At the SCAN+rVV10 level, Nb16CuPt (Cmmm, no. 65) (remark: doubtful: it includes the strain energy of another functional's geometry) shows an enthalpy of mixing ΔH_mix from the Fmmm end members Nb8Pt and Nb8Cu of 1.156 meV/atom.